Calculated properties

formula & case & theory & remark & apparent activation barrier, referenced to the gas-phase reactant [eV] \\
\hline
reaction Ru(CH2CHCH2)2(cod)* → Ru(CH2CHCH2)(cod)* + CH2CHCH2* on Ru(0001) precovered with 10.1 H per nm² & 1.59 nm² cell, cod: 1,5-cyclooctadiene & optB88-vdW//rev-vdW-DF2 & the same calculation in rev-vdW-DF2 missed its lab check on clean surfaces' barriers; the search may have missed a lower arrangement of the layer; any barrier to entering the layer is left out & -0.62 \\